We ran HSE06+D3 on YGaTe$_2$ (R$\bar{3}$m) and found that its net spin moment is 0.00 μB/atom.
When CuAg$_2$Au$_3$ (P4/mmm) is calculated with r2SCAN, the net spin moment is 0.00 μB/atom.